First-principles data

Task: estimate the LDA result for Cs2KMoBr3Cl3 in Fmm2 (remark: doubtful: it includes the strain energy of another functional's geometry).
Answer: energy of mixing ΔE_mix (reference states: Cs2KMoBr6 and Cs2KMoCl6, both in space group Fm-3m) 2.800 meV/atom